When P diffusing interstitially in titanium monosilicide (Pnma) (highest-energy transition state of 3D migration, P with 3 Si and 3 Ti neighbors, host Ti off-site) is calculated with r²SCAN, the nearest P–Si separation is 2.11 angstrom, the nearest P–Ti separation is 2.16 angstrom, the P offset from the closest perfect-lattice Ti position (a vacancy) is 1.40 angstrom and the P jump distance is 2.92 angstrom.